DFT results

InP₃ on c-BN(110) / r2SCAN meta-GGA / interface energy 3.25 J/m²
Ti₆SnSb in Pm3̄ / r2SCAN meta-GGA / Curie Weiss temperature 243 K
TlAuSnTe₂ in P2/c, 197Au Mössbauer parameters / r²SCAN+rVV10 / quadrupole splitting (Au) 3.56 mm/s / field gradient Vzz (Au) 30.9 ×10²¹ V/m² / field gradient's asymmetry (Au) 0.74
Ag₂BeSiS₄ in I4̄ / r2SCAN meta-GGA / rms displacement at 298 K (S, c) 0.110 Å / rms displacement at 298 K (S, perpendicular to c) 0.098 Å
Hf(0001)/InAs(111)A interface / r²SCAN+rVV10 / interface dipole 0.18 eV
Sr₂La₆Cu₃IrO₁₆ in C2/m / r²SCAN+U / quadrupole coupling size (Ir) 403 MHz / highest NQR line (Ir) 205 MHz
CdGa₄As₄Se in R3m / r²SCAN with spin–orbit coupling (remark: The undoped crystal's own electrons and holes change the coefficient by 10 μV/K or more up to 10¹⁸ per cm³ at 900 K, and the second set's often at heavier doping and lower temperature too. Those values hang on the gap, and on giving electrons and holes the same relaxation time. r2SCAN usually makes a gap too narrow. HSE06 gives these bands a gap of 1.04 eV) / undoped conductivity over relaxation time (300 K) 3.2e-06 ×10¹⁸ per Ω m s
C₁₄H₂₀MnN₂O₁₄ in P1̄ / r²SCAN with spin–orbit coupling / magnetic anisotropy constant 0.0010 MJ/m³ / magnetic anisotropy energy 0.0030 meV per magnetic atom